DFT results

1. R-3c LaAlO3(10-14) on Fd-3m Si(110): r2SCAN+rVV10 work of separation 2.11 J/m², shortest distance across 1.75 Å, interface dipole -2.57 eV
2. ZrO₂(001) (tetragonal zirconia type) covered by Au(001): r2SCAN+rVV10 (remark: this method failed a lab check: a work of adhesion's change between two substrates) work of separation 0.650 J/m², work of adhesion (at most twice the metal's surface energy) 0.653 J/m², contact angle 122 degrees
3. monolayer InSe on CuZn(110): r2SCAN+rVV10 unrelaxed work of separation 0.470 J/m², spacing 2.67 Å, work function of the contact 4.88 eV, change of vacuum level on adding the sheet -0.463 eV
4. PdTe₂–ZrSe₂ monolayer interface: r2SCAN+rVV10 with HSE06 band edges (remark: this method failed a lab check: a barrier's change between two contacts, against spectra) electron barrier 0.263 eV, hole barrier 0.779 eV
5. rhombohedral NiCl₂(0001)/trigonal MgCl₂(0001) interface: r2SCAN+rVV10 work of separation 0.211 J/m², shortest distance across 3.70 Å, interface dipole 0.00452 eV
6. tetragonal SnO₂(100)/tetragonal Ga₂AsP(100) [zincblende (110)] heterointerface, lattice match 2: r2SCAN+rVV10 with HSE06 band edges valence offset (film less substrate) -3.25 eV, conduction offset (film less substrate) -2.16 eV
7. P-31c Ti3O(0001) on F-43m AlSb(111)A, fit 2: r2SCAN+rVV10 with HSE06 band edges (remark: this method failed a lab check: a barrier's change between two metals on one substrate) electron barrier 0.714 eV, hole barrier 0.840 eV
8. Y₂Hf₂Cu₂O (I4/mmm): r2SCAN meta-GGA shear modulus 55 GPa, Young's modulus 142 GPa
9. P63/mmc Sm(0001) on P63mc GaN(0001)A: r2SCAN+rVV10 with HSE06 band edges (remark: this method failed a lab check: a barrier's change between two metals on one substrate; 4f levels left out) electron barrier 1.24 eV, hole barrier 1.95 eV
10. 3C-Ag(100)/cubic CuI(110) interface: r2SCAN+rVV10 (remark: this method failed a lab check: work of separation) work of separation 0.868 J/m²
11. CaZrO3 (R-3): r2SCAN meta-GGA shear modulus 63 GPa, Young's modulus 164 GPa [lab value: CaZrO3 (Pnma): Young's modulus 180 GPa (ceramic)]
12. ZrS₂/phosphorene bilayer: r2SCAN+rVV10 with HSE06 band edges (remark: unreliable, as it has next to no gap; this method failed a lab check: barrier for holes) hole barrier from the lower sheet into the upper 1.49 eV
13. orthorhombic Zr₂Se(100)/cubic Xe(111) interface: r2SCAN+rVV10 (remark: this method failed a lab check: work of separation) work of separation 0.189 J/m²
14. GaAs₁₋ₓSbₓ (x = 0.6875)–AlAs heterointerface, strained to In₀.₂₃₅Ga₀.₇₆₅As (001): HSE06 with spin–orbit coupling electron barrier from the first layer into the second -0.162 eV, hole barrier from the first layer into the second 1.29 eV, calculated first layer's gap 0.730 eV, calculated second layer's gap 1.85 eV
15. triclinic In₄Sn₃O₁₂(001)/rhombohedral Al₂O₃(0001) interface: r2SCAN+rVV10 work of separation 1.86 J/m², shortest distance across 1.77 Å, interface dipole 0.421 eV
16. P63/mmc MoS2(0001) on P41212 SiO2(101): r2SCAN+rVV10 with HSE06 band edges valence offset (film less substrate) 3.66 eV, conduction offset (film less substrate) -2.45 eV
17. rhombohedral Bi₂Se₃(0001)/trigonal BaMg₂Sb₂(0001) interface: r2SCAN+rVV10 work of separation 0.421 J/m², shortest distance across 2.84 Å, interface dipole 0.426 eV
18. cubic YPd₃(100)/B1 MgO(100) interface: r2SCAN+rVV10 shortest distance across 2.36 Å, interface dipole 1.63 eV
19. orthorhombic perovskite-structured SrHfO₃(001) covered by Ti(0001): r2SCAN+rVV10 spacing 1.16 Å
20. monolayer antimonene on WSi2(110): r2SCAN+rVV10 with HSE06 band edges (remark: the sheet didn't stay whole; this method failed a lab check: a barrier's change between two contacts, against spectra) electron barrier 0.798 eV, hole barrier 0.671 eV
21. hexagonal Nb₂GaC(0001)/hexagonal BN(0001) interface: r2SCAN+rVV10 shortest distance across 2.25 Å, interface dipole 1.67 eV
22. rhombohedral BaTiO₃(11-20)/cubic CdTe(110) heterointerface: r2SCAN+rVV10 with HSE06 band edges valence offset (film less substrate) -2.19 eV, conduction offset (film less substrate) 0.184 eV
23. TiS₂–WSSe monolayer (S side down) interface: r2SCAN+rVV10 with HSE06 band edges (remark: this method failed a lab check: a barrier's change between two contacts, against spectra) electron barrier 1.71 eV, hole barrier 0.219 eV
24. MgVSiO₄ (Imma): r2SCAN meta-GGA volume 10 Å³ per atom